Computed values

schreibersite (Fe3P) by AM05 => formation energy -0.43 eV/atom [measured: formation enthalpy -39 kcal/mol (298 K)]
B4 Re1 [P63/mmc] by BLYP => formation energy -0.11 eV/atom